Computed values

- clean W(110) surface versus an a-SiO2 surface with 4.1 OH groups per nm², initial uptake of methoxo(methyl)bis(methylcyclopentadienyl)hafnium after the inhibitor 3-hexyne (100 Pa; a full layer wherever it stays), precursor at 10 Pa: transition-state theory on r2SCAN+rVV10 (no better than guessing on published processes) (remark: this method missed its lab check on sticking probabilities; first steps on ideal surfaces, not a film's selectivity; one patch of a glass that a learned potential made; the reference surface relaxed to a lower form; the slab has a lower form; this approach missed its lab check on selectivity; uptake on W(110) is rough) orders of magnitude by which uptake on W(110) is faster than on SiO2 at 150 °C -21.0, orders of magnitude by which uptake on W(110) is faster than on SiO2 at 250 °C -17.8, orders of magnitude by which uptake on W(110) is faster than on SiO2 at 350 °C -15.1